At the r²SCAN level, Mg$_3$ZnGa$_{12}$ in P4/mmm shows a bulk modulus of 60 GPa. At the r²SCAN level, Ca2Co2RhIr2B4 in Fmmm shows an electronic density of states at the Fermi level N(E$_F$) of 0.42 per eV per atom. At the HSE06 level, TlBa$_2$CuO$_5$ (Tl-1201) shows a calculated band gap in one spin channel of 0.72 eV. According to r²SCAN, SrY$_2$Al$_9$ in R$\bar{3}$m has a reflectance at a wavelength of 450 nm of 62 %, a reflectance at a wavelength of 550 nm of 62 %, a reflectance at a wavelength of 633 nm of 67 % and a reflectance at a wavelength of 650 nm of 68 %. According to r²SCAN, ZrPdPtZn in I$\bar{4}$m2 has an electric field gradient V$_{zz}$ at Zr of -0.28 ×10²¹ V/m², a Zr-site field-gradient asymmetry parameter of 0.00, a magnitude of C$_Q$(Zr) of 1.19 MHz, a position of the highest-frequency peak in the zirconium NQR spectrum of 0.357 MHz, an electric field gradient V$_{zz}$ at Pd of -2.19 ×10²¹ V/m² and a Pd-site field-gradient asymmetry parameter of 0.00. At the r²SCAN level, Ba$_2$MgIr$_2$Ga in Ibam shows an electric field gradient V$_{zz}$ at Ba of -1.47 ×10²¹ V/m², a Ba-site field-gradient asymmetry parameter of 0.70, a magnitude of C$_Q$(Ba) of 8.41 MHz, a position of the highest-frequency peak in the barium NQR spectrum of 4.54 MHz, an electric field gradient V$_{zz}$ at Mg of 0.41 ×10²¹ V/m² and a Mg-site field-gradient asymmetry parameter of 0.02. At the r²SCAN level, Ni$_7$PdPt$_3$ in P1 shows a Pd atomic magnetic moment μ(Pd) of 0.28 μ_B. At the HSE06 level, CaHfCl$_6$ in P$\bar{3}$1c shows a calculated E$_g$^dir of 5.67 eV, a calculated SOC-corrected band gap of 5.48 eV and a calculated direct band gap with SOC of 5.59 eV. According to r²SCAN, Mg$_3$Zn$_2$Ga$_2$ in Immm has a volume per atom of 18.0 Å³/atom. According to r²SCAN, RaGd$_2$Si$_3$O$_{10}$ in P2$_1$/m has a magnitude of the Gd spin magnetic moment with spin-orbit coupling of 6.81 μ_B. According to r²SCAN+U, thortveitite-type Mn$_2$As$_2$O$_7$ has a spacing between the uppermost valence band and the next one of like spin of 0.00 eV. According to r²SCAN+rVV10, CdAlBiTe in R3m has an electric field gradient V$_{zz}$ at Bi of -5.24 ×10²¹ V/m², a Bi-site field-gradient asymmetry parameter of 0.00, a magnitude of C$_Q$(Bi) of 53.4 MHz, a position of the highest-frequency peak in the bismuth NQR spectrum of 8.91 MHz, an electric field gradient V$_{zz}$ at Te of 9.86 ×10²¹ V/m² and a Te-site field-gradient asymmetry parameter of 0.00. At the r²SCAN level, Ca$_3$MgAu$_2$ in Immm shows a CIE 1976 lightness of 86, a CIE a* of 0.00, a CIE 1976 b* coordinate of -1 and a colour coordinate C* (CIELAB) of 1. According to r²SCAN+rVV10, KHg$_2$PdBr$_8$ in P$\bar{1}$ has a ⟨μ$_{spin}$(Pd)⟩ including induced moments of 1 μ_B. At the r²SCAN level, La4NiIn12 in Im-3m shows a Bader partial charge averaged over La sites of 1.26 e, a Bader partial charge averaged over Ni sites of -0.46 e and a Bader partial charge averaged over In sites of -0.38 e. At the r²SCAN level, Eu$_4$Ir$_8$As$_7$ in P2$_1$/m shows a volume per atom of 19.0 Å³/atom. According to r²SCAN, Pd$_9$GaSn$_2$ in I4mm has a Fermi-level DOS including spin-orbit effects of 0.38 per eV per atom. According to r²SCAN, Y8CoIr2 in C2/m has a ρ × λ (worst axis) of 48.2 ×10⁻¹⁶ Ω m². At the r²SCAN level, Sn$_3$GeO$_8$ in Immm shows an electric field gradient V$_{zz}$ at Ge of 4.21 ×10²¹ V/m², a Ge-site field-gradient asymmetry parameter of 0.89, a magnitude of C$_Q$(Ge) of 19.9 MHz and a position of the highest-frequency peak in the germanium NQR spectrum of 3.10 MHz. According to r²SCAN, SrMn2C2 in I4/mmm has a ρ × λ (worst axis) of 188 ×10⁻¹⁶ Ω m². According to r²SCAN, TiCuZnIn in Pmmm has a C$_{11}$ of 160 GPa, a C$_{12}$ of 98.2 GPa, a C$_{13}$ of 71.6 GPa, a C$_{22}$ of 134 GPa, a C$_{23}$ of 91.6 GPa and a C$_{33}$ of 161 GPa. According to r²SCAN+rVV10 shifted to the HSE06 gap, C$_{10}$H$_{16}$Cl$_6$ in C2/c has a zero-frequency electronic refractive index of 1.66, a clamped-ion dielectric permittivity ε(∞) of 2.76, a refractive index at 589 nm of 1.68, a long-wavelength refractive-index anisotropy of 0.100, a refractive-index anisotropy at 589 nm of 0.106 and an Abbe value of 59. According to r²SCAN, Sc$_3$CrRu$_4$ in P4/mmm has a N_3d(E$_F$) of Sc in states/(eV·Sc atom) of 0.29, a N_3d(E$_F$) of Cr in states/(eV·Cr atom) of 1.06 and a N_4d(E$_F$) of Ru in states/(eV·Ru atom) of 0.56. According to r²SCAN+rVV10, Ba$_5$PbS$_6$ in C2/m has an E above hull of 8 meV/atom, an E$_{coh}$ of 4.87 eV/atom, a ρ of 4.77 g/cc and a formation energy per atom including spin-orbit coupling of -2.124 eV/atom. At the r²SCAN level, Nb$_3$WMo$_2$ in Imma shows an electronic density of states at the Fermi level N(E$_F$) of 0.56 per eV per atom. According to r²SCAN, In$_3$GaSn$_4$ in P4/mmm has a volume per atom of 25.8 Å³/atom. At the r²SCAN + SOC level, Fr$_2$TlLaI$_6$ in Fm$\bar{3}$m shows an energy separation of the spin-split valence bands of 0.00 meV, a k-linear spin-splitting coefficient of the valence band of 0.00 eV Å, a spin splitting of the conduction band of 0.00 meV and a spin-splitting parameter α of the conduction band of 0.00 eV Å. According to r²SCAN+U, Na$_2$CoV$_2$O$_4$F$_6$·2H$_2$O in P2$_1$/c has a formation energy per atom of -2.21 eV/atom. At the r²SCAN level, V$_5$W$_7$ in C2/m shows a N_3d(E$_F$) of V in states/(eV·V atom) of 0.71 and a N_5d(E$_F$) of W in states/(eV·W atom) of 0.34. According to r²SCAN+rVV10, C$_3$H$_6$AgClN$_4$ in Pnma has an a-axis hole mass m$_h$,a of 1.6 m0 and a b-axis hole mass m$_h$,b of 5.7 m0. At the HSE06 level, BaWN$_3$ in P1 shows a calculated VBM–CBM gap of 2.13 eV. According to r²SCAN+rVV10, NaCmPo$_2$ in R$\bar{3}$m has a Cm–Po nearest-neighbor distance of 3.22 Å and a closest Na–Po contact distance of 3.29 Å.